Sb₂Se (space group No. 12) was studied in MACE-MPA-0 (machine-learned potential) (remark: doubtful: it relaxed to a cell whose proportions differ from the given one's by over 8%), where its lowest optical phonon at the zone centre (negative if imaginary) equals 19.76 cm⁻¹.

Ag₂CoNi (space group No. 187) was studied in SevenNet-l3i5 (machine-learned potential), where its lowest optical phonon at the zone centre (negative if imaginary) equals 32.71 cm⁻¹.

Al₂GaInN₄ (space group No. 156) was studied in GGA-PBEsol, where its lowest optical phonon at the zone centre (negative if imaginary) equals 85.66 cm⁻¹.

La₂MgO₆Zr (space group No. 148) was studied in GAM, where its lowest optical phonon at the zone centre (negative if imaginary) equals -37.53 cm⁻¹.